Computed values

Within DFT-r2SCAN, TcCeSrN$_4$ (P2$_1$/m, no. 11) is found to have an electron effective mass of 2.00 electron masses.